tetragonal Ag3Pd12Rh (P4/mmm, No. 123), neutral vacant Ag site (site 2 of 2), 32-atom host supercell, chemical potentials taken from the elemental phases by MACE-MPA-0 (machine-learned potential) => defect formation enthalpy ΔHf 1.40 eV
Ti4IrCo (P4/mmm) by HSE06 hybrid DFT => net spin moment 0.10 μB per atom
trigonal TaZrSe2Te2 (P-3m1, No. 164), neutral Te interstitial, 24-atom host supercell, chemical potentials taken from the elemental phases by optB88-vdW (remark: doubtful: it includes the strain energy of another functional's geometry) => defect formation enthalpy ΔHf 3.10 eV
BeZn2S3 (Imm2), (010) surface, 5.5 Å film by r²SCAN+D3(BJ)-ATM => surface energy γ 0.77 J/m²
Zr5Ti2N7 (R-3m) by GGA-PBEsol => C33 450.7 GPa, C44 200.9 GPa, ν_VRH 0.245
monoclinic ordered Hf0.5Zr0.5SSe (P21/m, No. 11), sheet, 1 ML by DFT-LDA => theoretical minimum direct band gap 0.640 eV
tetragonal GaZn2Nb (P4/mmm, No. 123), neutral vacant Nb site, 32-atom host supercell, chemical potentials taken from the elemental phases by HSE06 hybrid DFT (remark: doubtful: it includes the strain energy of another functional's geometry) => defect formation enthalpy ΔHf 1.61 eV
tetragonal InPd3La2Si4 (P-4m2, No. 115), neutral vacant Si site (site 3 of 3), 30 atoms per supercell by r²SCAN+SOC => DOS near EF (about ±0.4 eV) 0.369 states/eV per atom